Q: What does r2SCAN give for the (12-1) surface of Rb2Ta2WTeO12 [C2/m] (remark: perhaps lowered by a distortion)?
A: The surface energy is 1.0 J/m2.

Task: estimate the r2SCAN result for the (331) surface of WFeSi [F-43m] (no spin) (remark: may be polar).
Answer: surface energy 3.3 J/m2

Q: What does r2SCAN give for the (10-10) face of Mg3ZnO4 [P63mc]?
A: The surface energy is 1.3 J/m2.

Task: estimate the r2SCAN result for the (110) face of Ti2O3F2 [Cmmm].
Answer: surface energy 0.6 J/m2

Task: estimate the r2SCAN result for the (010) face of CrAl2C2 [C2].
Answer: surface energy 1.9 J/m2

Task: estimate the r2SCAN result for the (01-12) surface of Ca4HfO6 [R-3c].
Answer: surface energy 1.1 J/m2

Q: What does r2SCAN+rVV10 give for the (001) face of PtSbI [P-1]?
A: The surface energy is 0.3 J/m2.

Task: estimate the r2SCAN result for the (211) face of Ti4CuAl11 [I4/mmm].
Answer: surface energy 1.7 J/m2